Formula	Symmetry	Case	Theory	Remark	Result
H-covered InN(0001)	-	reaction NH3(g) + H* → NH2* + H2(g) (exchange with a surface group; the molecule's H atom bonds to the surface group's H atom, and the rest of the molecule stays on the surface) at a surface In atom, H on three top atoms in four, 1.30 nm² cell	rev-vdW-DF2//r2SCAN+rVV10	not checked against measurements; a higher saddle may lie on the way; the barrier may be largely the molecule's release from another site; the saddle covers only a later part of the step; the saddle may be that of another motion	ΔE‡ (from the adsorbed state) 1.28 eV; transition state energy with respect to the isolated reactants -0.15 eV
monoclinic hafnium oxide	P2<sub>1</sub>/c, No. 14	interstitial hydrogen atom complexed with a tin substitutional on hafnium, net spin 0 μB at charge -1 and 1 μB at charge -2, in a metastable form at charge -2	HISS	one charge is never the lowest (negative U); the pair isn't bound at some charges; such barriers missed their lab check, and real ones can be far lower	classical barrier for electron capture at charge state -1 (configuration-coordinate diagram) 0.11 eV
diffusion of the pair of substitutional P and a vacancy on Si sites along the coincidence interface of tetragonal WSi2(110) with Ti-terminated TiN(111)	-	matched at 4:9 surface cells, rotated by 0.2°, TiN strained by 1.2% and 0.4%	DFT (PBEsol)	the same calculation in r2SCAN missed its lab check; an idealized interface	point-defect segregation energy from bulk WSi<sub>2</sub> (negative if exothermic) -1.17 eV
gaseous Ti(OH)4	-	-	ωB97X-D3(BJ)	-	electric dipole moment 0.01 D
interstitial O atom in the vicinity of the a-HfO<sub>2</sub>/a-InGaZn<sub>4</sub>O<sub>7</sub> interface	-	0.1 Å into the amorphous HfO2 from interface 2, bonded to 1 O at charge +2, bonded to 2 Hf + 1 In at charge -2	hybrid DFT (HSE06)	one site in one model; this method missed its lab check	U_eff = E(q+1) + E(q−1) − 2E(q) at q = +1 0.77 eV
As<sub>2</sub>Se<sub>3</sub> (arsenic triselenide)	C2/m, No. 12	interstitial silicon atom	DD-RSH-CAM	a lower state may be missing; this method missed its lab check	charge-state transition level (2+/0) referenced to the VBM 0.67 eV; charge-state transition level (2+/0) under the CBM 0.27 eV
NH<sub>3</sub> on C<sub>6</sub>H<sub>6</sub>/Mo(321) at a precoverage of 1.2 C<sub>6</sub>H<sub>6</sub>/nm²	-	1.67 nm² cell	optB88-vdW//rev-vdW-DF2	the same calculation in rev-vdW-DF2 missed its lab check on clean surfaces	adsorption energy E<sub>ads</sub> (negative = bound) -1.10 eV
aqueous conversion of [Ta(C2O4)3(H2O)2]⁻ (dodecahedral, singlet, ligand bound by 6 carboxyl O) to [Ta(C2HO4)(C2O4)2(OH)]⁻ (pentagonal bipyramidal, singlet, ligand bound by 6 carboxyl O, protonated at carboxyl O)	-	balanced by liquid water; ligand, in any protonation state: oxalate	PBE0-D3(BJ)/SMD//B3LYP-D4 with no outer waters	not checked against measurements	ΔG°(25 °C) -14.6 kJ mol⁻¹
4H-silicon carbide	-	titanium substitutional on silicon complexed with a germanium substitutional on silicon, on the hexagonal site of Si and the quasi-cubic site of Si, net spin 0 μB at charge 0 and 1 μB at charge -1	DFT (r2SCAN)	the pair isn't bound at some charges; one charge would lose its carrier to a band	mass-weighted displacement ΔQ between charge states 0 and -1 0.96 amu^½ Å; maximum ionic displacement between the 0 and -1 charge states 0.10 Å
amorphous In-Ga oxide (In:Ga = 1:2)	-	48 Ga atoms, defect-free, quenched sample 6	DFT (r2SCAN)	such values missed their lab check; a learned potential made the glass	mean abs(C_Q) of Ga-71 over all sites 18.8 MHz; ⁷¹Ga QCC C_Q (mean magnitude over the 33 atoms with oxygen coordination number 4) 19.2 MHz; ⁷¹Ga QCC C_Q (mean magnitude over the 14 atoms with oxygen coordination number 5) 17.1 MHz
As_2O≡Ga• centre near the interface of Al<sub>2</sub>O<sub>3</sub> on cation-terminated In<sub>0.5</sub>Ga<sub>0.5</sub>As(001)	-	0.5 Å into the In0.5Ga0.5As from interface 2, the lower cation-terminated (001) face of In0.5Ga0.5As against Al2O3, total charge 0, reaction: Ga-F + H2O → Ga-OH + HF	hybrid DFT (HSE06)	one path at one site in one model; an end point may not be fully relaxed; the climb out of an intermediate well exceeds this barrier; more than one step, with one saddle converged; the path dips below its start; not checked against measurements	forward energy barrier 0.49 eV
reaction Mo(C6H6)2* → Mo(cyclo[CCHCHCHCHCH])(C6H6)* + H* on Si-terminated tetragonal MoSi2(112) precovered with 4.8 H per nm²	-	1.65 nm² cell	harmonic transition-state theory on RPBE//rev-vdW-DF2	the surface itself rearranges; any barrier to entering the layer is left out; may be too fast, as any rise to the separated fragments isn't counted	log10 of the reactive uptake coefficient at 300 °C, excluding site blocking by the layer -19.8
amorphous SiOCN with 11% H (modelled as Si40O40N18C10H14)	-	reaction Si-N + CH3OH → Si-OCH3 + H-N of one molecule with one Si-N bond, at one 1.74 Å bond picked for a low transition state, with the attacked Si bonded to 1 O and 3 N, and the leaving N to 3 Si at angles of 110° and 115° to the bond	transition-state theory on r2SCAN+rVV10	not checked against measurements; the glass is a bond-switching model; the attacked bond doesn't fully break; no tunnelling or back reaction	log10(A/s⁻¹) at 900 °C (ZPE term included in A) 12.4
amorphous indium-zinc oxide (2:1 In:Zn)	-	O atom (neighbours Zn at 2.05 Å (which has 5 O), In at 2.09 Å (6 O), Zn at 2.10 Å (5 O), In at 2.13 Å (6 O)), defect-free, quenched sample 1, 1 eV broadening, energy scale calibrated to ZnO's measured peak	r2SCAN with a full core hole	not checked against measurements; a learned potential made the glass	O K-edge absorption intensity at the top of peak 1 of 3 (as a cross section) 1.04 Mb; cross section at the 2nd of 3 maxima in the O K-edge NEXAFS 0.81 Mb; O K-edge XANES intensity at the top of peak 3 of 3 (as a cross section) 0.70 Mb
argutite (germanium dioxide)	-	vacancy on the oxygen sublattice complexed with a silicon substitutional on germanium, charge +1, spin 1/2, about C2v symmetry, nucleus: Ge with 5 O at 1.83 to 1.90 Å, with the most spin, mean of 2 alike	hybrid DFT (HSE06)	this charge is never the stable one; the isotropic part lacks core polarization	germanium-73 hyperfine tensor eigenvalue closest to zero -205 MHz; ⁷³Ge principal hyperfine coupling constant of intermediate magnitude -205 MHz; principal ⁷³Ge HFCC of greatest magnitude -227 MHz
dissociation of adsorbed CH<sub>3</sub>CH<sub>2</sub>OH into adsorbed CH<sub>3</sub>CH<sub>2</sub>O and H on Rh(111) with 1.9 preadsorbed Cp ligands per nm²	-	1.57 nm² cell	harmonic transition-state theory on RPBE//rev-vdW-DF2	-	log10 of the reverse rate constant in s⁻¹ at 300 °C, per site at unit coverages 6.8
second transition state in the aqueous oxidation of the Si-As bond of SiF3-AsH2 (a cluster model of arsenic-doped silicon) by H2O2	-	3 further explicit waters, etchant at 1 mol/L, multistep oxidation; at this point: As-O forms, Si-As breaks, O-O breaks and H transfer	ωB97M-V/SMD//B3LYP-D4	-	WBI of the Si–As bond to the leaving group 0.68; IAO-derived charge of the silicon center 1.79 e; leaving As atom charge (IAO) -0.17 e
NH<sub>2</sub>/H-terminated AlN(10-10) (one NH<sub>2</sub> on each top-layer Al, one H on each top-layer N)	-	surface N atom (bonded to 3 Al, and to Zn of the adsorbate; 1.8 Å below the adsorbate-free surface's top heavy atom) beside the adsorbed product of the step N-H* + ZnEt2 → N-ZnEt* + C2H6, coverage 1.08 per nm²	HSE06 ΔSCF on r2SCAN+rVV10 geometries	its lab check passed, but had no case like this; the product may have lower forms	E<sub>B</sub>(N 1s) (adsorbate-free surface E<sub>vac</sub> = 0, calibrated to one experimental line) 400.78 eV; N 1s relative binding energy (substrate line set to zero) -0.16 eV
cyclo[CCHCHCHCHCHCHCH] on the Al/Cu-terminated η2-CuAl(001) surface (b < c < a setting)	-	-	RPBE//rev-vdW-DF2	the same calculation in rev-vdW-DF2 missed its lab check	E<sub>f</sub> (vs. CH<sub>4</sub>(g), H<sub>2</sub>(g)) 11.14 eV
Au at the metal/ceramic-type coincidence boundary joining Cu(111) to the Si-terminated (111) face of 3C-SiC	-	one solute atom per 0.72 nm², matched at 13:9 surface cells, rotated by 13.9°, SiC strained by -1.4% and -1.4%	DFT (r2SCAN)	not checked against measurements; an idealized interface, with no sites tried inside the SiC	solute binding energy at the most stable site relative to a substitutional site in bulk Cu, negative if bound -0.40 eV
beta-silicon nitride	P6<sub>3</sub>/m, No. 176	vacancy on the nitrogen sublattice complexed with a hafnium substitutional on silicon, charge +3, on the N site with 3 Si at 1.73 Å	DFT (r2SCAN)	the vacancy's electrons may be shared out unevenly	q<sub>Bader</sub>(N) averaged over 2 atoms 3.2 Å from the defect center -2.30 e; q<sub>Bader</sub>(N) averaged over 2 atoms 3.4 Å from the defect center -2.30 e; atoms-in-molecules (AIM) charge of one nitrogen atom 3.5 Å from the defect's center -2.28 e; atoms-in-molecules (AIM) charge of one nitrogen atom 4.9 Å from the defect's center -2.28 e; atoms-in-molecules (AIM) charge of one nitrogen atom 5.2 Å from the defect's center -2.28 e
the reaction Ni(acac)2(g) + 3 N2H4(g) → Ni(s) + 6 HCN(g) + 4 CO(g) + 10 H2(g)	-	acac: acetylacetonate	rev-vdW-DF2	this method missed its lab check, putting depositions too far uphill	E<sub>elec</sub>(products) − E<sub>elec</sub>(reactants) 13.43 eV; reaction Gibbs energy at 200 °C with all gaseous species at partial pressures of 1 bar -0.20 eV; reaction Gibbs energy at 300 °C with all gaseous species at partial pressures of 1 bar -2.45 eV; reaction Gibbs energy at 400 °C with all gaseous species at partial pressures of 1 bar -4.72 eV
Sr-substituted wurtzite Zn<sub>0.67</sub>Mg<sub>0.33</sub>O (16.7% cation-site substitution)	-	stress-free, one quasi-random Zn24Mg16Sr8O48 cell	DFT (PBEsol)	the same calculation in HSE06 missed its lab check	calculated bandgap (counting any defect levels) 1.76 eV
HfZrO<sub>4</sub> (HZO)	Pc, No. 7	lanthanum substitutional on hafnium, net spin 2 μB at charge +1 and 1 μB at charge 0	hybrid DFT (HSE06)	the same atoms are lower as another defect; from an extrapolated curve; such values missed their lab check	ΔE<sub>rel</sub> at q = +1, initial geometry q = 0 1.07 eV; dimensionless Huang–Rhys coupling constant S for the defect relaxing in charge state +1 from its charge 0 geometry 32
α-cristobalite-type SiO<sub>2</sub>(101) with a surface NH<sub>2</sub> concentration of 4.9 × 10¹⁸ m⁻²	-	Al atom (in AlCl2; bonded to 2 Cl, and to 2 N of the surface) of the adsorbed product of the step N-H* + AlCl3 → N-AlCl2* + HCl, coverage 0.61 per nm²	r2SCAN ΔSCF on r2SCAN+rVV10 geometries	its lab check passed, but had no case like this; one of several forms of this termination; the surface is metastable, as it has a lower form; its calibration, in a metal, may not carry over; the product may have lower forms	E<sub>B</sub>(Al 2p3/2) (adsorbate-free surface E<sub>vac</sub> = 0, calibrated to one experimental line) 78.97 eV
gas-phase insertion Ti(CH3)2Cp2 + SiCl2 → Ti(SiCl2CH3)(CH3)Cp2	-	-	PBE0-D3(BJ)//ωB97X-D3(BJ)	the same calculation in ωB97M-V missed its lab check on transition metals' reaction enthalpies	Δ<sub>r</sub>H(298 K) -258.2 kJ mol⁻¹
zincblende zinc sulfide	-	silver hopping between interstitial positions, path: the lowest for long-range travel, charge +1	DFT (PBEsol)	an unconfirmed saddle; not checked against measurements	migration barrier 0.26 eV
otherwise hydrogen-terminated diamond(110)	-	reaction H(g) + F* → HF(g) (abstraction by a radical) at a surface C atom, a neighbouring C bears H, 1.07 nm² cell	r2SCAN+rVV10	-	zero-point correction to E<sub>a</sub> from the adsorbed state -0.01 eV; zero-point energy correction to the transition-state energy relative to the separated reactants 0.01 eV; zero-point vibrational energy (ZPVE) correction to the adsorption energy of the reactant before it reacts 0.02 eV; ZPE correction to the reaction energy, separated reactants → separated products 0.15 eV
hydroxylated wz-ZnO(0001) (5.6 μ-OH nm⁻²)	-	N atom (in C5H15N2Sn; bonded to 2 C and Sn) of the adsorbed product of the step O-H* + SnMe(NMe2)3 → O-SnMe(NMe2)2* + HNMe2, coverage 0.92 per nm²	r2SCAN ΔSCF on r2SCAN+rVV10 geometries	not checked against measurements; the slab has an unscreened polarization field; the product may have lower forms	core-level N 1s binding-energy shift (relative to N bonded to 2 C and Sn in gaseous SnMe(NMe2)3) -2.34 eV; initial-state part of the N 1s shift (relative to N bonded to 2 C and Sn in gaseous SnMe(NMe2)3) -1.43 eV; final-state (screening) part of the N 1s shift (relative to N bonded to 2 C and Sn in gaseous SnMe(NMe2)3) -0.91 eV
amorphous 2:3:1 indium-gallium-zinc oxide	-	Ga atom (bonded to 4 O; 3.41 Å from the defect) at an O vacancy holding one H (charge +1; as H on metal; the missing O was bonded to 1 In and 2 Ga; nearest metals Ga at 1.8 Å, In at 1.9 Å, Ga at 2.8 Å, Ga at 3.3 Å and Ga at 3.4 Å)	DFT (r2SCAN)	not checked against measurements; a learned potential made the glass; without the cell's charged background, about 0.2 eV higher per unit of positive charge; with the core hole its sign may differ	initial-state gallium 1s core-electron binding energy minus its mean value in the film without defects 0.25 eV; initial-state gallium 1s core-electron binding energy minus that of the same atom without the defect -0.08 eV
atomic H adsorbed on Ru/Si-terminated CsCl-type RuSi(110) precovered with 12.3 Si per nm²	-	0.97 nm² cell	rev-vdW-DF2	-	minimum adsorbate–surface H–Si distance 1.52 Å
hydroxylated (0001) slab of hexagonal La<sub>2</sub>O<sub>3</sub> (OH coverage: 10.0 nm⁻²)	-	O atom (bonded to H and C, and to La of the surface; donating an H bond to O) of intact adsorbed HCOOH, coverage 0.83 per nm²	PBEsol ΔSCF on r2SCAN+rVV10 geometries	its lab check passed, but had no case like this; one of several forms of this termination; the surface is metastable, as it has a lower form; at best metastable, as a reacted form is lower; a bond of the surface opens; a little less sure, as it converged slowly	E<sub>B</sub>(O 1s) (adsorbate-free surface E<sub>vac</sub> = 0, calibrated to one experimental line) 535.97 eV